Formula, Case, Theory, Remark, Energy of the 0/-1 transition level relative to the valence-band edge of Si0.5Ge0.5 [eV]
interstitial H near the interface of Si0.5Ge0.5 strained to Si(001), "4.2-Å depth in Si0.5Ge0.5 relative to interface 1, 2 Si first neighbours at q = +1 versus 1 at q = -1", r2SCAN, one site in one model; one charge is only metastable; the same calculation in HSE06 missed its lab check, -0.07